First-principles data

r2SCAN+rVV10 gives GeW$_2$S$_6$ in P$\bar{3}$m1 a ρ of 6.27 g/cm^3, an energy relative to competing phases of 73 meV atom⁻¹ and an atomisation energy per atom of 5.04 eV atom⁻¹.
DFT-LDA predicts that U4MoCr in P6/mmm has a ρ of 18.43 g/cm^3, an energy relative to competing phases of 37 meV atom⁻¹ and an electronic DOS g(E$_F$) of 1.28 per eV per atom.
HSE06 hybrid DFT predicts that TiVO4 in Aem2 has a calculated smallest direct band-gap energy E$_g$,dir of 2.82 eV.
r2SCAN+U predicts that copper titanium oxide (CuTi$_2$O$_5$) in C2/c has a calculated smallest direct band-gap energy E$_g$,dir of 2.01 eV.
r2SCAN+rVV10 predicts that Lu2ZnS4 in P3m1 has a net magnetization of 0.00 μB per atom.
r2SCAN meta-GGA predicts that intermetallic Hf$_4$ReRh$_2$Ir in P4/mmm has a calculated electronic band gap of 0.00 eV.
r2SCAN+rVV10 gives Zn$_3$Ge$_2$Te$_5$ in R3m a formation enthalpy of -0.31 eV atom⁻¹.
r2SCAN meta-GGA predicts that MgNi3O7 in P-1 has a formation enthalpy of -1.22 eV atom⁻¹.
r2SCAN+rVV10 predicts that BaLaThCu$_3$Sb$_4$ in R3m has a net magnetization of 0.00 μB per atom.
Boltzmann equation in the hybrid HSE06, with Zn's mass set to 20 predicts that zinc telluride (ZnTe) (temperature: 300, mass of: Zn, mass: 20.0) has an average lattice thermal conductivity at 300 K from the Boltzmann transport equation (HSE06, mass of one element changed) of 32.74 W m-1 K-1, a lattice thermal conductivity along the most conductive direction at 300 K from the Boltzmann transport equation (HSE06, atomic mass of one element changed) of 32.74 W m-1 K-1, a lowest directional κ$_L$ at 300 K from the HSE06 phonon Boltzmann transport equation with one element's mass modified of 32.74 W m-1 K-1, a lattice thermal conductivity anisotropy ratio κ$_{max}$/κ$_{min}$ at 300 K (BTE, HSE06, one element's mass changed) of 1.00, a directionally averaged lattice thermal conductivity of the isotopically pure crystal at 300 K from the Boltzmann transport equation using HSE06, with an altered atomic mass for one element of 36.39 W m-1 K-1 and a mean frequency-normalised phonon broadening at 300 K from HSE06 Boltzmann transport with one element's atomic mass artificially changed of 0.75 %.
r2SCAN meta-GGA predicts that intermetallic IrZn$_2$ in I4/mmm has a modulus of rigidity of 69 GPa and a Young's modulus of elasticity of 183 GPa.
r2SCAN meta-GGA gives scandium magnesium beryllium boride (ScMgBe$_2$B$_8$) in Amm2 a bulk modulus K of 181 GPa.